Computed values

transition-state theory on HSE06-D3(BJ)//r2SCAN+rVV10 gives the reaction O-H* + RuCpEt(CO)2 → O-Ru(C5H5)(CO)2* + C2H6 (RuCpEt(CO)2 = dicarbonyl(cyclopentadienyl)(ethyl)ruthenium) at a full inhibitor layer of acetic acid (bound by AcOH + OH* → C2H3O2* + H2O; 3.4 per nm²) on a-SiO2 slab with 4.1 surface OH per nm² (supercell area 1.45 nm², p_gas = 10 Pa) (remark: not checked against measurements; a higher saddle may lie on the way; a spectator ligand has slipped on or left its metal; an unconfirmed saddle; one patch of a glass that a learned potential made; the separated products may be too high; the slab has a lower form; with estimated vibrations) a log10 of the site-normalized net reaction rate in s⁻¹ at 150 °C, with competing channels neglected of -34.2, a log10 of the site-normalized net reaction rate in s⁻¹ at 250 °C, with competing channels neglected of -27.9 and a log10 of the site-normalized net reaction rate in s⁻¹ at 350 °C, with competing channels neglected of -23.6.

transition-state theory on HSE06-D3(BJ)//r2SCAN+rVV10 predicts that the reaction O-H* + ZnEt2 → O-ZnEt* + C2H6 (ZnEt2 = diethylzinc) at a full inhibitor layer of aniline (bound by aniline + OH* → C6H6N* + H2O; 4.2 per nm²), less one molecule per cell, on a-HfO2 slab with 6.7 surface OH per nm² (supercell area 1.19 nm², p_gas = 10 Pa) (remark: not checked against measurements; one patch of a glass that a learned potential made; with estimated vibrations) has a log10 of the site-normalized net reaction rate in s⁻¹ at 150 °C, with competing channels neglected of 1.0, a log10 of the site-normalized net reaction rate in s⁻¹ at 250 °C, with competing channels neglected of 0.6 and a log10 of the site-normalized net reaction rate in s⁻¹ at 350 °C, with competing channels neglected of 0.3.

transition-state theory on rev-vdW-DF2//r2SCAN+rVV10 gives the reaction Ru(acac)2(CO)2 → C12H13O6Ru* + H* (by C-H scission, with the H going to the surface's N; Ru(acac)2(CO)2 = bis(acetylacetonato)dicarbonylruthenium) at a full inhibitor layer of butanethiol (bound by BuSH → C4H9S* + ½ H2; 5.6 per nm²) on bare TiN(100) (1.78 nm² cell, gas at 10 Pa) (remark: not checked against measurements; from a constrained structure, not a true saddle; the final products' energy is unknown; the inhibitors move aside, over an unknown barrier; the reference layer relaxed to a lower form; with estimated vibrations) a log10 of the site-normalized net reaction rate in s⁻¹ at 150 °C, with competing channels neglected of -65.3, a log10 of the site-normalized net reaction rate in s⁻¹ at 250 °C, with competing channels neglected of -53.8 and a log10 of the site-normalized net reaction rate in s⁻¹ at 350 °C, with competing channels neglected of -46.0.

transition-state theory on r2SCAN+rVV10 gives the reaction MoH(C5H5)2* + H2 → MoH2(C5H5)* + CpH on O-MoH(C5H5)2*-modified a-Ta2O5 (4.7 OH per square nanometre), the chemisorbed product of O-H* + MoCp2H2 → O-MoH(C5H5)2* + H2 (supercell area 1.27 nm², p_gas = 10 Pa) (remark: not checked against measurements; one patch of a glass that a learned potential made; the precursor's own reaction is doubtful; the slab has a lower form) a log10 of the site-normalized net reaction rate in s⁻¹ at 150 °C, with competing channels neglected of -20.5, a log10 of the site-normalized net reaction rate in s⁻¹ at 250 °C, with competing channels neglected of -16.1, a log10 of the site-normalized net reaction rate in s⁻¹ at 350 °C, with competing channels neglected of -13.1 and a log10 of the site-normalized net reaction rate in s⁻¹ at 450 °C, with competing channels neglected of -10.9.